DFT results

Q: What does DFT-HSE06 give for the (11-20) facet of ordered Cd0.2Zn0.8Se0.2Te0.8 (space group R3m) (4.3 Å thick)?
A: The electron affinity χ is 2.9 eV.